Compound; Space group; Case; Functional; Remark; Result
P42/nmc-phase HfO₂ (tetragonal); -; lattice-matched to the polar phase's (111) plane under 0% biaxial strain, in its own preferred orientation by energy; r²SCAN+rVV10; not checked against measurements; calculated band gap 5.2 eV
corundum (Al₂O₃); -; interstitial Fe (Feᵢ), charge state -1, total spin 1/2, approximate point group C1; HSE06; this charge is never the stable one; "net spin on all the Al atoms -0.17 electrons; net spin on all the Fe atoms 1.21 electrons; net spin on all the O atoms -0.05 electrons"
low-density amorphous InGaZnO₄ (5.53 g/cm³); -; "In atom (bonded to 4 O; to 5 O without the defect; 2.55 Å from the defect) at an O vacancy holding one H (charge +1; as H on metal; the missing O was bonded to 3 In and 1 Ga; nearest metals Ga at 1.9 Å, In at 2.3 Å, In at 2.4 Å, In at 2.5 Å and In at 3.0 Å)"; r2SCAN; "not checked against measurements; a learned potential made the glass; without the cell's charged background, about 0.2 eV higher per unit of positive charge; with the core hole its sign may differ"; "initial-state In 1s binding-energy shift (relative to its element's mean in the defect-free film) 0.57 eV; initial-state In 1s binding-energy shift (relative to the same atom without the defect) 0.43 eV"
tetragonal (P42/nmc) ZrO₂ co-doped with 6.25 at.% Al and 3.12 at.% W (cation basis); -; relaxed lattice parameters and positions (zero stress), one Zr₂₉Al₂WO₆₄ SQS, no configurational averaging; HSE06; "not checked against measurements; the tetragonal cell is distorted, and is tetragonal only on average"; "shortest edge of the pseudocubic cell 5.065 Å; middle edge of the pseudocubic cell 5.074 Å; longest edge of the pseudocubic cell 5.259 Å"
W; Im-3m; migration of the N interstitial; r²SCAN+rVV10 + harmonic transition-state theory on rescaled r²SCAN geometries and vibrations; the same calculation in r2SCAN missed its lab check on diffusivities; "log10 of the diffusivity in m²/s (100 °C) -18.7; log10 of the diffusivity in m²/s (400 °C) -13.4; log10 of the diffusivity in m²/s (800 °C) -11.0; activation energy of diffusion (Arrhenius slope at 400 °C) 0.87 eV; log10 of the diffusion prefactor D0 in m²/s (400 °C) -6.9"
bare Mo(110); -; "bis(tert-butylimido)bis(dimethylamido)molybdenum adsorbed on a full inhibitor layer of pyridine (bound by pyridine → C5H4N* + ½ H2; 4.6 per nm²), less one molecule per cell,, 1.54 nm² cell"; r²SCAN+rVV10; "not checked against measurements; its electronic state is in doubt"; molecular adsorption energy (negative if bound) -0.86 eV
gas-phase dissociative ionization e⁻ + Si(OMe)3 → Si(OMe)2 + OCH3⁺ (rearranged) + 2 e⁻; -; -; PBE0-D3(BJ)//ωB97X-D3(BJ); not checked against measurements; thermochemical threshold energy at 0 K 10.13 eV
Si on the Ni site at the Σ3 (111)[1-10] symmetric tilt grain boundary of CsCl-type NiAl; -; with 7.04 solute atoms per square nanometre; PBEsol + Landauer transport; "the same calculation in r2SCAN missed its lab check on pure metals' clean boundaries; may not be converged"; "specific resistance added to the clean boundary's 0.912 fΩ m²; specific resistance 1.59 fΩ m²; mean electron reflection probability 63.3 %; Landauer conductance per area 0.3978 ×10¹⁵ S/m²"
gas-phase reaction In(tfac)3 → In(tfac)2 + tfac; -; tfac: trifluoroacetylacetonato; ωB97M(2)//PBE0-D3(BJ); not checked against measurements; bond dissociation enthalpy at 298 K 383.5 kJ/mol
a-InGaZnO (In:Ga:Zn = 2:2:1); -; "H atom (of a hydroxyl; nearest O at 0.992 and 1.74 Å; its O has Ga at 2.06 Å (which has 5 O), Zn at 2.09 Å (5 O), Zn at 2.10 Å (4 O)) at interstitial H (charge -1; as a hydroxyl; nearest metals Zn at 2.5 Å, Ga at 2.5 Å, In at 2.8 Å, Zn at 2.8 Å and In at 3.0 Å)"; HSE06 on r²SCAN geometries; "such values missed their lab check, which had only other elements; a learned potential made the glass; metals trap two of the electrons, and in HSE06 such forms are almost never as stable as charge +1"; "quadrupole coupling C_Q of ²H 0.219 MHz; field-gradient asymmetry η 0.05"
4H-SiC; -; complex formed by O replacing C and O replacing C (OC–OC), 4H polytype, charge +1, spin 1/2, on the hexagonal site of C and the hexagonal site of C, about C1 symmetry, nucleus: O with 3 Si at 1.81 to 1.87 Å, part of the defect, 3.91 Å from the atom with the most spin; PBEsol on HSE06 geometries; this charge is never the stable one; "isotropic ¹⁷O hyperfine coupling a -0.59 MHz; axial ¹⁷O hyperfine coupling b (A∥ = a + 2b) -0.75 MHz; quadrupole coupling eQVzz/h of ¹⁷O 6.27 MHz; net spin on the atom (in its Voronoi cell) 0.006 electrons"
gaseous V(CF3)Cl3; -; -; PBE0-D3(BJ); -; "V-C distance (centre to ligand) 2.065 Å; shortest V-Cl distance (centre to ligand) 2.108 Å; longest V-Cl distance (centre to ligand) 2.127 Å; intrinsic atomic orbital charge on the central V 1.15 e; Bader charge on the central V 1.81 e"
gas-phase dissociative electron attachment e⁻ + SiEtCl → SiEt + Cl⁻; -; -; r²SCAN-D4//ωB97X-D3(BJ); not checked against measurements; thermochemical threshold energy at 0 K 0.94 eV
cleavage of the BrO–O bond in gas-phase BrO₂; -; -; CCSD(T)//ωB97X-D3(BJ); not checked against measurements; bond dissociation energy at 0 K 2.09 eV
α-cristobalite SiO2(101) with 4.9 single silanols per nm²; -; "reaction O-SiPh(OMe)2* + H → O-SiPh(OMe)* + MeOH (ligand's removal by a hydrogen atom; following O-H* + SiPh(OMe)3 → O-SiPh(OMe)2* + MeOH; the grafted Si is bonded to one O of the surface), 1.63 nm² cell"; RPBE//r²SCAN+rVV10; not checked against measurements; reaction energy (from the separated reactants to the separated products) 0.61 eV
substitutional S at a lattice site 5.2 Å below the ferromagnetic Ni(100) surface; -; -; rev-vdW-DF2; -; "height of S above the clean surface's top atoms -5.16 Å; displacement of S from the lattice site 0.25 Å; distance from S to the nearest Ni 2.31 Å; Bader charge of S -0.51 e; change in the slab's magnetic moment -1.4 μB; largest displacement of a host atom 0.05 Å"
extra H atom at an interstitial site near the amorphous HfO₂/amorphous InGaZn₄O₇ interface; -; 0.5 Å from interface 2 in a-InGaZn₄O₇, bonded to 1 O for q = +1 and to 2 Zn for q = -1, EF at the VBM of a-InGaZn₄O₇, relative to H₂ molecules; r2SCAN; "one site in one model; its depth differs with its charge; not checked against measurements"; formation energy (charge -1) 2.19 eV
β-Si₃N₄(0001) surface terminated with 6.0 NH₂ and 6.0 NH per nm²; -; "band of the rock of CH3 bonded to Si (mixed with the antisymmetric Si-C stretch of CH3 bonded to Si; the 4th highest in wavenumber of 4 such; one mode per cell) at the reacting site after the step N-H* + SiMe3(NMe2) → N-SiMe2(NMe2)* + CH4, cell covering 1.5 square nanometres"; r²SCAN+rVV10; "not checked against measurements; the product may have lower forms"; infrared intensity (per cell, field normal to the surface) 0.1 km/mol
gaseous SiMe2(iBu); -; name: isobutyldimethylsilicon; ωB97M-V//ωB97X-D3(BJ); not checked against measurements; "vertical ionization energy 6.90 eV; adiabatic ionization energy 5.78 eV; vertical electron affinity 0.35 eV; anion vertical detachment energy 1.53 eV"
gaseous SbBr2; -; name: antimony dibromide; binary-encounter-Bethe (BEB) theory on Hartree-Fock orbitals with an ωB97M-V threshold; not checked against measurements; "total electron-impact ionization cross section at 10 eV 0.292 Å²; total electron-impact ionization cross section at 12 eV 0.947 Å²; total electron-impact ionization cross section at 15 eV 3.20 Å²; total electron-impact ionization cross section at 20 eV 6.48 Å²; total electron-impact ionization cross section at 30 eV 10.2 Å²; total electron-impact ionization cross section at 50 eV 12.4 Å²"
tetragonal (P42/nmc) ZrO2 with Sc on 6.25% of the cation sites and compensating vacancies on 1.56% of the O sites; -; clamped to the polar phase's (111) plane at +3% biaxial strain, in its own lowest orientation, one quasi-random Zr30Sc2O63 cell; LDA; "not checked against measurements; the tetragonal cell is distorted, and is tetragonal only on average"; "shortest edge of the pseudocubic cell 5.079 Å; middle edge of the pseudocubic cell 5.096 Å; longest edge of the pseudocubic cell 5.180 Å"
BaTiO₃ (perovskite, 8 f.u. cell, 2 Sn in place of Ti); -; single SQS, relaxed to zero stress; LDA; not checked against measurements; energy relative to 0.75 perovskite BaTiO3 + 0.25 perovskite BaSnO3 0.0 meV per formula unit
GaN; -; Hf replacing Ga (HfGa), q = +1, defect density 1×10²⁰ cm⁻³, without phonon-carrier scattering, orientational average; HSE06 (partly with r²SCAN force constants) + T-matrix and Boltzmann transport; "the same calculation in r2SCAN missed its lab check on dopants that give free carriers; the defect's scattering is probably a little low; from a small supercell, whose images affect the defect strongly"; "lattice thermal conductivity at 200 K 147 W/(m K); lattice thermal conductivity at 400 K 86.2 W/(m K); lattice thermal conductivity at 600 K 63.0 W/(m K)"
gallium–gold neutral-atom pair in isolation; -; lowest-energy state found, ratio of the interatomic potential to the unscreened nuclear repulsion; scalar-relativistic r²SCAN; not checked against measurements; "screening function (0.35 Å apart) 0.0842; screening function (0.4 Å apart) 0.0658; screening function (0.45 Å apart) 0.0523; screening function (0.5 Å apart) 0.0417; screening function (0.6 Å apart) 0.0262; screening function (0.7 Å apart) 0.0170"